Calculated properties

Calculations on a neutral Cu vacancy (next to 11 Cu and 1 P) in Cu8P (space group I4/mmm) (27-atom cell) with vdW-DF yield a N(E) within ~0.4 eV of EF of 0.314 states/eV per atom. With PET-OMat-S (machine-learned potential), we obtain for a TiSnS₂Se₂(110) slab (space group Imm2, orthorhombic) (15.3 Å thick film) a surface energy of 0.21 J m-2.